Simulation summary

| formula | space group | method | cell volume per atom [Å^3/atom] |
|---|---|---|---|
| NaIrS2 | P-3m1 | r²SCAN | 17.9 |
| LaPd6Sn | P4/mmm | r²SCAN | 17.3 |